First-principles data

## amorphous InGaZnO4 of low density (5.53 g/cm³), O atom (bonded to 2 In and 1 Zn; 1.83 Å from the defect) at an O vacancy holding one H (charge +1; as H on metal; the missing O was bonded to 3 In and 1 Zn; nearest metals In at 1.8 Å, In at 2.5 Å, In at 2.8 Å, In at 2.9 Å and Zn at 3.0 Å)
r²SCAN results
remark: not checked against measurements; a learned potential made the glass; without the cell's charged background, about 0.2 eV higher per unit of positive charge; with the core hole its sign may differ
initial-state O 1s core-level binding energy shift relative to the O average in the defect-free film: -0.29 eV
defect-induced initial-state shift in the O 1s binding energy of the same atom: -0.07 eV